Computed values

At the DFT-r2SCAN level, trigonal Ti5NbAl2C4 (P3m1, No. 156) shows a density of states within about 0.4 eV of the Fermi level of 0.318 states/eV per atom.
At the HSEsol level, monoclinic Ni6MnFe5 (Cm, No. 8) (remark: doubtful: it includes the strain energy of another functional's geometry) shows an energy of mixing from NiFe and NiMn in the P2/m structure of -25.54 meV/atom.